DFT results

Task: estimate the r²SCAN+rVV10 result for a (110) slab of AgGaMn$_2$Te$_4$ (C2) (remark: may be polar).
Answer: surface energy 0.57 J/m²

Q: What does r²SCAN+rVV10 give for a (001) slab of Fe$_8$NbZr$_3$ (P$\bar{4}$m2)?
A: The surface energy is 2.78 J/m².

Task: estimate the r2SCAN result for a (110) slab of BI$_6$Na$_3$ (C2/m).
Answer: surface energy 0.09 J/m²

Task: estimate the r2SCAN result for a (110) slab of η-trimanganese dinitride.
Answer: surface energy 1.01 J/m²

Task: estimate the r2SCAN result for a (100) slab of Fe$_4$Ir$_9$Os$_3$ (Pm$\bar{3}$n).
Answer: surface energy 3.05 J/m²

Task: estimate the PBEsol result for a (010) slab of HLi$_2$Pd$_2$ (Cmce).
Answer: surface energy 1.04 J/m²

Task: estimate the r2SCAN result for a (11$\bar{2}$2) slab of Mn$_6$Nb$_3$Si$_2$Zr (P3m1).
Answer: surface energy 2.11 J/m²

Task: estimate the r2SCAN result for a (104) slab of Mn$_2$PrSi$_2$ (I4/mmm).
Answer: surface energy 1.36 J/m²

Task: estimate the r2SCAN result for a (0001) slab of Cd$_3$Cr$_8$NiS$_{16}$ (P6$_3$mc).
Answer: surface energy 0.93 J/m²

Task: estimate the r2SCAN result for a (130) slab of BOTi$_3$ (Cmcm).
Answer: surface energy 2.04 J/m²

Q: What does r²SCAN+U give for a (101) slab of CsFeO$_2$ (Pnma) (remark: may be polar)?
A: The surface energy is 0.76 J/m².

Task: estimate the r2SCAN result for the (100) surface of SrCaSi (Pnma).
Answer: surface energy 0.65 J/m²